Calculated properties

At the r2SCAN-D4//ωB97X-D3(BJ) level, the gas-phase dissociation MoOCl(NEt2) → MoOCl + NEt2 (remark: not checked against measurements; a ground state's spin is unsure) shows a bond dissociation energy D_0 of 3.27 eV.
At the ωB97M-V//ωB97X-D3(BJ) level, the gas-phase dissociation Hf(OMe)4(OH2) → Hf(OMe)4 + H2O (remark: not checked against measurements) shows a bond dissociation energy D_0 of 0.43 eV.
According to B2GP-PLYP-D3(BJ)//ωB97X-D3(BJ), the dissociation of RhF(NH2) into Rh(NH2) and F in the gas phase (remark: not checked against measurements; a ground state's spin is unsure) has a bond dissociation energy D_0 of 4.18 eV.
According to PBE0-D3(BJ)//ωB97X-D3(BJ), the gas-phase dissociation Ge(OH)(dmamp) → Ge(OH) + dmamp (dmamp: 1-dimethylamino-2-methyl-2-propoxo) (remark: not checked against measurements) has a bond dissociation energy D_0 of 4.27 eV.
According to B2GP-PLYP-D3(BJ)//ωB97X-D3(BJ), the gas-phase dissociation HfCp(NH2)3 → HfCp(NH2)2 + NH2 (remark: not checked against measurements) has a bond dissociation energy D_0 of 4.39 eV.
At the r2SCAN-D4//ωB97X-D3(BJ) level, the gas-phase dissociation dioxane → C4H7O2 (SMILES [CH]1COCCO1) + H (parent molecule: 1,4-dioxane) (remark: not checked against measurements) shows a bond dissociation energy D_0 of 3.87 eV.
According to CCSD(T)//ωB97X-D3(BJ), the gas-phase dissociation SeHCl → SeCl + H (remark: not checked against measurements) has a bond dissociation energy D_0 of 3.01 eV.
According to B2GP-PLYP-D3(BJ)//ωB97X-D3(BJ), the gas-phase dissociation (CH2SiCl2)2 → C2H3Cl4Si2 (SMILES Cl[Si]1(Cl)[CH][Si](Cl)(Cl)C1) + H (parent molecule: 1,1,3,3-tetrachloro-1,3-disilacyclobutane) (remark: not checked against measurements) has a bond dissociation energy D_0 of 4.16 eV.
At the B2GP-PLYP-D3(BJ)//ωB97X-D3(BJ) level, the dissociation of BO2 into BO and O in the gas phase (remark: not checked against measurements) shows a bond dissociation energy D_0 of 5.41 eV.
According to r2SCAN-D4//ωB97X-D3(BJ), the dissociation of AlH2(OSiH3) into AlH(OSiH3) and H in the gas phase (remark: not checked against measurements) has a bond dissociation energy D_0 of 3.40 eV.
At the ωB97M-V//ωB97X-D3(BJ) level, the gas-phase dissociation CH2Cl2 → CH2Cl + Cl (remark: not checked against measurements) shows a bond dissociation energy D_0 of 3.36 eV.
According to PBE0-D3(BJ)//ωB97X-D3(BJ), the dissociation of OsO3F2 into OsO2F2 and O in the gas phase (remark: not checked against measurements) has a bond dissociation energy D_0 of 3.42 eV.